ferric molybdate (Fe2Mo3O12) (Pbcn) was studied in r²SCAN+U, where its conduction-band effective mass along b equals 14 m_0, its electron mass parallel to the a-axis equals 26 m_0 and its conduction-band effective mass along c equals 38 m_0. C3H10I3NO3Pb (C2) was studied in r²SCAN+rVV10, where its principal EFG component Vzz at the N site equals 2.12 ×10²¹ V/m², its electric field gradient asymmetry η at the nitrogen nucleus equals 0.60, its absolute value of eQV_zz/h at the nitrogen nucleus equals 1.05 MHz, its highest N NQR frequency equals 0.940 MHz, its principal EFG component Vzz at the Pb site equals 5.14 ×10²¹ V/m² and its electric field gradient asymmetry η at the lead nucleus equals 0.11.